Calculated properties

Crystal; Case; Method; Remark; Result
monoclinic hafnium oxide; O-site Se (Se_O), charge -1, spin 1/2, on the O site with 3 Hf at a mean 2.08 Å, about C1 symmetry, nucleus: Se with 4 Hf at 2.45 to 2.96 Å and 3 O at 2.66 to 2.78 Å, part of the defect, 2.47 Å from the atom with the most spin; DD-PBE0 on HSE06 geometries; the isotropic part lacks core polarization; "Fermi contact hyperfine parameter a of ⁷⁷Se -21.0 MHz; anisotropic ⁷⁷Se hyperfine coupling constant b (A∥ = a + 2b) -1.69 MHz"
amorphous In-Ga-Zn oxide (In:Ga:Zn = 4:1:1); "O atom (bonded to 1 In, 1 Ga and 1 Zn; 3.60 Å from the defect) at interstitial H (charge +1; as a hydroxyl; nearest metals Zn at 2.4 Å, Ga at 2.5 Å, In at 2.6 Å, In at 2.8 Å and In at 2.9 Å)"; HSE06 on r2SCAN geometries; "such values missed their lab check; a learned potential made the glass"; C_Q (e²qQ/h) of ¹⁷O 6.12 MHz
(101) surface of α-cristobalite SiO₂ with 4.9 Q³ silanols/nm²; "band of the Hf-O stretch of OH bonded to Hf (mixed with the motion of the slab's own bonds; the highest in wavenumber of 3 such; one mode per cell) at the reacting site before the step Hf-O-H* + ZnEt2 → Hf-O-ZnEt* + C2H6 (earlier: HfCl4 binds at O-H and loses Cl as HCl, then H2O replaces the grafted group's Cl with OH, releasing HCl (three times)), 1.6 nm² cell"; GGA-PBEsol; "not checked against measurements; less sure, as it couples to atoms that were held"; IIR per cell (E ⊥ surface) 81 km/mol
Ta-terminated θ-TaN(0001) slab, bare; etch step CHF3(g) → CF (on 3 Ta) + F (on 1 Ta) + F (on 3 Ta) + H (on 1 Ta), where that H hasn't left its own atom, but only leans on the surface (CHF3 breaking its C-F bond), 0.89 nm² cell; r2SCAN+rVV10; "not checked against measurements; a structure isn't fully relaxed; the surface is metastable, as it has a lower form"; "Ea from the adsorbed state 0.64 eV; reverse activation barrier, Ea,rev 5.81 eV; overall energy barrier (largest energy rise from any state to any later state) 0.64 eV"